formula & symmetry & functional & remark & highest-frequency Γ mode without LO–TO splitting [cm⁻¹] \\
\hline
W-Rh-Ni-Ag compound WRhNiAg & No. 99 & PET-OMat-S (machine-learned potential) & without LO-TO splitting & 224 \\